formula	space group	system	functional	result
AgF₂	Cmce, orthorhombic	-	r²SCAN	magnetization M 0.00 μB per atom
S₂O₂Cl₅	R3, rhombohedral	no spin	r2SCAN+D4	D_calc 2.07 g/cm3
Na₂Co₃Ni₉As₇	P6̄, hexagonal	-	r²SCAN	site magnetic moment (max.) 1.68 Bohr magnetons; modulus of the electron spin polarization P(EF) 19 %
ZrMnFe	Imma	-	GGA-PBEsol	atomic volume 13.8 A^3/atom
Zr₂Mn₃Co₃Ir₂	Imm2, orthorhombic	-	r²SCAN	D_calc 10.32 g/cm3; cohesive energy 5.39 eV per atom; total density of states (TDOS) at EF 0.30 per eV per atom
LiAg₂VS₄	P4̄2m, tetragonal	-	r²SCAN	D_calc 3.80 g/cm3; cohesive energy 3.65 eV per atom
GdOBr	P4/nmm, tetragonal	-	r2SCAN+rVV10	atomic volume 20.4 A^3/atom
Na₂MnSnS₄	P2/m, monoclinic	-	r²SCAN	magnetization M 0.00 μB per atom
Fe₃NiAs₄	P2₁/m, monoclinic	-	r²SCAN	formation energy from the elements -0.08 eV per atom
KAgBi	P6̄m2, hexagonal	-	r²SCAN	D_calc 6.74 g/cm3; energy above the convex hull of competing phases 113 meV/atom; cohesive energy 2.21 eV per atom; total density of states (TDOS) at EF 0.27 per eV per atom
CH2B2O2	I212121	-	GGA-PBE	D_calc 1.29 g/cm3; energy above the convex hull of competing phases 38 meV/atom; cohesive energy 5.65 eV per atom
FeNi₃Al₂Si₂	P1, triclinic	-	r²SCAN	site magnetic moment (max.) 0.95 Bohr magnetons; magnetic polarization J 0.00 T; modulus of the electron spin polarization P(EF) 0.0 %; E(lowest non-FM order) − E(FM) -8 meV per magnetic atom